{"compound": "GaBNP", "system": "Ge substituting for Ga in a sheet, 1 out of 8", "method": "r2SCAN+D3(BJ)", "substitution energy [eV]": 1.81}
{"compound": "CaC6", "space_group": "P63/mmc, hexagonal", "system": "B substituting for C, B doping level: 8.33%", "method": "HSEsol", "D(E) averaged from about 0.4 eV below to about 0.4 eV above EF [states/eV per atom]": 0.175}
{"compound": "Rb2TeCl4I2", "space_group": "I4/m, tetragonal", "method": "hybrid DFT (HSE06)", "me* [m_0]": 0.75}
{"compound": "ReZnPb2O6", "space_group": "I4/m, tetragonal", "method": "SevenNet-l3i5 (machine-learned potential)", "volume per atom [Å³ per atom]": 13.1}
{"compound": "SnBi12O20", "space_group": "I23, cubic", "system": "P substituting for O (3-fold site), 1 out of 20", "method": "mBJ", "computed energy gap between occupied and unoccupied states [eV]": 1.798}
{"compound": "Mn2NbHf", "space_group": "Fm-3m, cubic", "method": "PBEsol+SOC", "computed band-gap energy [eV]": 0.00}
{"compound": "Cd2CaCs2Te4", "space_group": "C2/m, monoclinic", "system": "neutral Ca antisite on the Cd site, supercell size: 36 atoms", "method": "hybrid DFT (HSE06)", "computed widest band gap in the vicinity of the Fermi level [eV]": 2.379, "computed energy gap between occupied and unoccupied states [eV]": 2.379}
{"compound": "Cr2GaRbO8", "space_group": "C2/m, monoclinic", "system": "Sr substituting for Rb, 1 out of 4", "method": "HISS", "computed widest band gap in the vicinity of the Fermi level [eV]": 2.593, "computed energy gap between occupied and unoccupied states [eV]": 0.398, "net magnetic moment of the simulation cell (spin only) [μB]": 1, "maximum atom-resolved spin moment [μB]": 0.509}
{"compound": "RuCo2Ni3Al6", "space_group": "P2/m", "system": "(100) surface, 18.1 Å film", "method": "DFT (PBEsol)", "magnetization M [μB/atom]": 0.03}
{"compound": "AlB2-type ScB2", "system": "Sb substituting for Sc, 1 out of 8", "method": "hybrid DFT (HSE06)", "substitution energy [eV]": 5.67}
{"compound": "AuAg7Hf", "space_group": "Imm2, orthorhombic", "method": "DFT (r2SCAN)", "formation enthalpy [eV/atom]": 0.03}
{"compound": "GaSc3O6", "space_group": "Cmc21, orthorhombic", "system": "neutral O vacancy (site 3 of 4), relative to the pure elements, supercell of 40 atoms", "method": "SevenNet-0 (machine-learned potential)", "energy of formation [eV]": 5.93}